Calculated properties

The (110) face of high-pressure orthorhombic iron tetraphosphide (slab thickness = 8.9 Å) was studied in DFT (PBEsol), where its VBM depth below vacuum equals 5.3 eV.
Within DFT (PBEsol), the (001) face of orthorhombic plumbic oxide in Pnnm (slab thickness = 8.5 Å) is found to have a VBM depth below vacuum of 6.5 eV.
The (100) face of monoclinic MgZn₅O₆ in C2/m (slab thickness = 12.8 Å) was studied in r²SCAN+D4, where its VBM depth below vacuum equals 5.2 eV.
The (11-20) surface of NaDySe2 in R-3m (4.1 Å film) was studied in HSE06 hybrid DFT (remark: doubtful: this k-mesh is coarse for a metal), where its VBM depth below vacuum equals 6.0 eV.
The (100) face of orthorhombic Ga₅N₂P₃ in Imm2 (slab thickness = 7.1 Å) was studied in r²SCAN+D3(BJ), where its VBM depth below vacuum equals 5.7 eV.
The (112̄0) face of hexagonal NaGeP in P6₃mc (slab thickness = 9.0 Å) was studied in DFT (PBEsol), where its VBM depth below vacuum equals 3.7 eV.
Within DFT (PBEsol), the (001) face of tetragonal gallium monophosphide in P4₂/mnm (slab thickness = 7.7 Å) is found to have a VBM depth below vacuum of 5.5 eV. When GaP (F-43m) is measured, the ionisation energy is 6 eV (approximate).
Within r²SCAN+D3(BJ), a 2D sheet of monoclinic CaSb₂F₁₂ in C2 (thickness 1 layer) is found to have a VBM depth below vacuum of 11.2 eV.